When the band of the O-H stretch of hydrogen-bonded OH bonded to Si (the higher in wavenumber of 2 such; one mode per cell) at the reacting site after the step Ge-O-H* + HfCl4 → Ge-O-HfCl3* + HCl (earlier: GeCl4 binds at O-H and loses Cl as HCl, then H2O replaces the grafted group's Cl with OH, releasing HCl (three times)) on (101)-oriented alpha-cristobalite SiO2 with 4.9 Q3 Si-OH surface sites per nm² (1.6 nm² cell) is calculated with r2SCAN+rVV10 (remark: not checked against measurements; the product may have lower forms), the IR intensity per cell from the dynamic dipole normal to the surface is 260 km/mol.